Computed values

Compound  System  Method  Remark  Upper limit of the common logarithm of the uptake rate on Ru(0001) divided by that on Al2O3, 250 °C  Upper limit of the common logarithm of the uptake rate on Ru(0001) divided by that on Al2O3, 350 °C
clean Ru(0001) surface versus an a-Al2O3 surface with 7.2 OH groups per nm²  initial uptake of (benzene)(1,3-cyclohexadiene)ruthenium with no inhibitor, precursor at 10 Pa  transition-state theory on optB88-vdW//r²SCAN+rVV10 (no better than guessing on published processes)  r2SCAN+rVV10 missed its lab check on sticking probabilities; first steps on ideal surfaces, not a film's selectivity; one patch of a glass that a learned potential made; the limits are for a further step that takes 1 s or no time; the slab has a lower form; this approach missed its lab check on selectivity; uptake on Al2O3 may be too low; uptake on Ru(0001) may be too high  7.9  9.7